At the SevenNet-0 (machine-learned potential) level, a neutral Cu vacancy in Cu6BiO8 (Fm-3m) (30-atom cell, from the pure elements) shows a ΔEf of 1.3 eV.
At the WC level, a neutral N interstitial in VHf2TaC4 (R-3m) (32-atom cell, from the pure elements) (remark: doubtful: it includes the strain energy of another functional's geometry) shows a ΔEf of 1.5 eV.
According to r²SCAN, a neutral vacancy on the Rh sublattice (site 2 of 2) in AlPtRh₂ (I4̄m2) (32-atom cell, from the pure elements) has a ΔEf of 0.7 eV.
At the PBEsol level, a neutral vacancy on the Hf sublattice in As₂BaHf (P6₃/mmc) (32-atom cell, from the pure elements) shows a ΔEf of 5.5 eV.
At the r²SCAN level, a neutral vacancy on the Cr sublattice in Cr₂TaW (Fm3̄m) (32-atom cell, from the pure elements) shows a ΔEf of 2.5 eV.
At the HSE06 level, a neutral Cs vacancy in CsGaP (Immm) (30-atom cell, from the pure elements) (remark: doubtful: it includes the strain energy of another functional's geometry) shows a ΔEf of 1.8 eV.
According to r²SCAN, a neutral Te vacancy in Hf3S5Te (P31m) (54-atom cell, from the pure elements) (remark: doubtful: it includes the strain energy of another functional's geometry) has a ΔEf of 2.7 eV.
At the r2SCAN+SOC level, neutral interstitial Li in BaP₂Zr (R3̄m) (28-atom cell, from the pure elements) shows a ΔEf of -0.2 eV.
According to OFR2, a neutral vacancy on the Ca sublattice in CaGePRh₂ (I4mm) (25-atom cell, from the pure elements) (remark: doubtful: it includes the strain energy of another functional's geometry) has a ΔEf of 2.8 eV.
At the r2SCAN+rVV10 level, a neutral vacancy on the Se sublattice (site 4 of 4) in MoSe₈VW₂ (Pmm2) (24-atom cell, from the pure elements) (remark: doubtful: the cells may be in different spin or electronic states, so their differences needn't come from the stated change) shows a ΔEf of 2.5 eV.
At the r²SCAN level, a neutral Pd-on-Mn antisite in L12 MnPd₃ (Pm3̄m) (32-atom cell, Mn-rich) shows a ΔEf of 1.8 eV.
According to r²SCAN, a neutral S vacancy (next to 2 Cu and 2 Pt) in PtCuPS2 (Cmc21) (30-atom cell, from the pure elements) has a ΔEf of 2.3 eV.
According to PBEsol, neutral interstitial C in Ca₂GaIn₈ (P4/mmm) (33-atom cell, from the pure elements) (remark: doubtful: it relaxed to a cell whose proportions differ from the given one's by over 8%) has a ΔEf of 2.5 eV.
At the r²SCAN level, a neutral vacancy on the Te sublattice in BaLaTe₂ (P6₃/mmc) (32-atom cell, from the pure elements) shows a ΔEf of 4.6 eV.
According to vdW-DF2, a neutral vacancy on the Cd sublattice (site 1 of 4) in Cd₄S₅TeZn₂ (Cm) (24-atom cell, from the pure elements) (remark: doubtful: it includes the strain energy of another functional's geometry) has a ΔEf of 2.7 eV.
At the HSE06 level, a neutral La vacancy (site 2 of 2) in La2YScO6 (Pm) (30-atom cell, from the pure elements) (remark: doubtful: it includes the strain energy of another functional's geometry) shows a ΔEf of 11.3 eV.